First-principles data

Crystal & Space group & Case & Method & Remark & Substitution energy E_sub [eV] \\
\hline
TiRu4Al3 & I4/mmm & Mn_Ru center, 1 in every 16 substituted & PBEsol & doubtful & 0.7 \\
KNaNb2O6 & Pm & Sr_K center, 1 in every 4 substituted & optB88-vdW & doubtful: it includes the strain energy of another functional's geometry & -2.4 \\